[r2SCAN] Ba-Ca-Mg compound BaCa6Mg6 (Immm, orthorhombic): absorption cross section per unit volume of a small sphere in water from 400 to 700 nm = 46 μm²/μm³, absorption cross section per unit volume of a small sphere in water from 700 to 1350 nm = 3.9 μm²/μm³
[r2SCAN] Ag-Zn-Sn compound Ag4ZnSn (P4/mmm, tetragonal): absorption cross section per unit volume of a small sphere in water from 400 to 700 nm = 11 μm²/μm³, absorption cross section per unit volume of a small sphere in water from 700 to 1350 nm = 2.4 μm²/μm³
[r2SCAN] ordered Hf0.75Zr0.25C (Pm-3m, cubic): absorption cross section per unit volume of a small sphere in water from 400 to 700 nm = 17 μm²/μm³, absorption cross section per unit volume of a small sphere in water from 700 to 1350 nm = 6.8 μm²/μm³
[r2SCAN] YTi2Ga2 (I4/mmm): absorption cross section per unit volume of a small sphere in water from 400 to 700 nm = 18 μm²/μm³, absorption cross section per unit volume of a small sphere in water from 700 to 1350 nm = 7.9 μm²/μm³
[r2SCAN] YAg5Ga7 (Imm2): absorption cross section per unit volume of a small sphere in water from 400 to 700 nm = 12 μm²/μm³, absorption cross section per unit volume of a small sphere in water from 700 to 1350 nm = 2.8 μm²/μm³
[r2SCAN] hafnium rhodium silicide HfRh5Si (P4/mmm, tetragonal): absorption cross section per unit volume of a small sphere in water from 400 to 700 nm = 12 μm²/μm³, absorption cross section per unit volume of a small sphere in water from 700 to 1350 nm = 4.7 μm²/μm³
[r2SCAN] Yb-Pt-Ga compound YbPtGa (Pnma, orthorhombic): absorption cross section per unit volume of a small sphere in water from 400 to 700 nm = 23 μm²/μm³, absorption cross section per unit volume of a small sphere in water from 700 to 1350 nm = 4.8 μm²/μm³
[r2SCAN] Zr2GeAs3 (P-4m2, tetragonal): absorption cross section per unit volume of a small sphere in water from 400 to 700 nm = 10 μm²/μm³, absorption cross section per unit volume of a small sphere in water from 700 to 1350 nm = 5.1 μm²/μm³
[r2SCAN+U] MnIO2 (R-3m, rhombohedral): absorption cross section per unit volume of a small sphere in water from 400 to 700 nm = 36 μm²/μm³, absorption cross section per unit volume of a small sphere in water from 700 to 1350 nm = 10 μm²/μm³
[r2SCAN] lanthanum rhodium silicide LaRh2Si2 (I4/mmm, tetragonal): absorption cross section per unit volume of a small sphere in water from 400 to 700 nm = 17 μm²/μm³, absorption cross section per unit volume of a small sphere in water from 700 to 1350 nm = 7.0 μm²/μm³
[r2SCAN] Ca-Ag-Zn compound Ca3Ag8Zn3 (Immm, orthorhombic): absorption cross section per unit volume of a small sphere in water from 400 to 700 nm = 23 μm²/μm³, absorption cross section per unit volume of a small sphere in water from 700 to 1350 nm = 2.5 μm²/μm³
[r2SCAN] Sr-Cu-Al compound SrCu4Al2 (I4/mcm, tetragonal): absorption cross section per unit volume of a small sphere in water from 400 to 700 nm = 23 μm²/μm³, absorption cross section per unit volume of a small sphere in water from 700 to 1350 nm = 5.2 μm²/μm³
[r2SCAN] Ni-Pd-Ag compound NiPd4Ag2 (Cmmm, orthorhombic): absorption cross section per unit volume of a small sphere in water from 400 to 700 nm = 19 μm²/μm³, absorption cross section per unit volume of a small sphere in water from 700 to 1350 nm = 3.9 μm²/μm³
[r2SCAN] Pd5Au6Zn (Immm): absorption cross section per unit volume of a small sphere in water from 400 to 700 nm = 20 μm²/μm³, absorption cross section per unit volume of a small sphere in water from 700 to 1350 nm = 5.5 μm²/μm³
[r2SCAN] Y-Au-In compound Y2Au6In (C2/m, monoclinic): absorption cross section per unit volume of a small sphere in water from 400 to 700 nm = 20 μm²/μm³, absorption cross section per unit volume of a small sphere in water from 700 to 1350 nm = 4.8 μm²/μm³
[r2SCAN] MnPdAuAl (F-43m): absorption cross section per unit volume of a small sphere in water from 400 to 700 nm = 32 μm²/μm³, absorption cross section per unit volume of a small sphere in water from 700 to 1350 nm = 2.8 μm²/μm³
[r2SCAN+rVV10] Na2CuAuTe2 (P-6m2): absorption cross section per unit volume of a small sphere in water from 400 to 700 nm = 4.6 μm²/μm³, absorption cross section per unit volume of a small sphere in water from 700 to 1350 nm = 2.8 μm²/μm³
[r2SCAN] CaAgAl4 (C2/m): absorption cross section per unit volume of a small sphere in water from 400 to 700 nm = 11 μm²/μm³, absorption cross section per unit volume of a small sphere in water from 700 to 1350 nm = 3.3 μm²/μm³
[r2SCAN] Ba-Zn-Ga compound Ba2Zn4Ga (P2_1/m, monoclinic): absorption cross section per unit volume of a small sphere in water from 400 to 700 nm = 19 μm²/μm³, absorption cross section per unit volume of a small sphere in water from 700 to 1350 nm = 5.6 μm²/μm³
[r2SCAN] Ba2Sr2Mg3 (R-3m): absorption cross section per unit volume of a small sphere in water from 400 to 700 nm = 39 μm²/μm³, absorption cross section per unit volume of a small sphere in water from 700 to 1350 nm = 10 μm²/μm³
[r2SCAN] ordered ScTe0.75Se0.25 (Cmmm, orthorhombic): absorption cross section per unit volume of a small sphere in water from 400 to 700 nm = 20 μm²/μm³, absorption cross section per unit volume of a small sphere in water from 700 to 1350 nm = 12 μm²/μm³
[r2SCAN+rVV10] yttrium bismuth phosphide Y5Bi4P (I4/m, tetragonal): absorption cross section per unit volume of a small sphere in water from 400 to 700 nm = 12 μm²/μm³, absorption cross section per unit volume of a small sphere in water from 700 to 1350 nm = 4.6 μm²/μm³
[r2SCAN] copper indium titanium selenide CuInTiSe3 (P2_1/m, monoclinic): absorption cross section per unit volume of a small sphere in water from 400 to 700 nm = 13 μm²/μm³, absorption cross section per unit volume of a small sphere in water from 700 to 1350 nm = 2.9 μm²/μm³
[r2SCAN] Ba2PdZn3 (Fmmm): absorption cross section per unit volume of a small sphere in water from 400 to 700 nm = 34 μm²/μm³, absorption cross section per unit volume of a small sphere in water from 700 to 1350 nm = 6.2 μm²/μm³
[r2SCAN+rVV10] Mg-In-Bi compound Mg2In3Bi4 (C2/m, monoclinic): absorption cross section per unit volume of a small sphere in water from 400 to 700 nm = 9.0 μm²/μm³, absorption cross section per unit volume of a small sphere in water from 700 to 1350 nm = 2.6 μm²/μm³
[r2SCAN] Ba2Pd12Si7 (P-6): absorption cross section per unit volume of a small sphere in water from 400 to 700 nm = 20 μm²/μm³, absorption cross section per unit volume of a small sphere in water from 700 to 1350 nm = 4.9 μm²/μm³
[r2SCAN] lanthanum palladium germanide La3Pd3Ge (Imm2, orthorhombic): absorption cross section per unit volume of a small sphere in water from 400 to 700 nm = 20 μm²/μm³, absorption cross section per unit volume of a small sphere in water from 700 to 1350 nm = 5.0 μm²/μm³
[r2SCAN+rVV10] strontium calcium indium nitride SrCa2InN (P4/mmm, tetragonal): absorption cross section per unit volume of a small sphere in water from 400 to 700 nm = 17 μm²/μm³, absorption cross section per unit volume of a small sphere in water from 700 to 1350 nm = 14 μm²/μm³
[r2SCAN] strontium platinum germanide Sr2Pt3Ge (R-3m, rhombohedral): absorption cross section per unit volume of a small sphere in water from 400 to 700 nm = 25 μm²/μm³, absorption cross section per unit volume of a small sphere in water from 700 to 1350 nm = 4.7 μm²/μm³
[r2SCAN] CoRhAl2 (P4/mmm): absorption cross section per unit volume of a small sphere in water from 400 to 700 nm = 18 μm²/μm³, absorption cross section per unit volume of a small sphere in water from 700 to 1350 nm = 6.7 μm²/μm³
[r2SCAN] La-Cu-Ga compound LaCu2Ga2 (I4/mmm, tetragonal): absorption cross section per unit volume of a small sphere in water from 400 to 700 nm = 24 μm²/μm³, absorption cross section per unit volume of a small sphere in water from 700 to 1350 nm = 5.7 μm²/μm³
[r2SCAN] Nb4SnB2P (P-6m2): absorption cross section per unit volume of a small sphere in water from 400 to 700 nm = 11 μm²/μm³, absorption cross section per unit volume of a small sphere in water from 700 to 1350 nm = 4.1 μm²/μm³